ScBi<sub>2</sub>Te<sub>4</sub> (R-3m, rhombohedral) / BEEF-vdW (remark: doubtful: it includes the strain energy of another functional's geometry) / formation energy: -0.44 eV per atom
CuAgSbO<sub>3</sub> (Pc, monoclinic), external pressure of 5 GPa / HSE06 / longest distance from Sb to its first shell of neighbours: 2.057 Å / change in volume: -6.553 %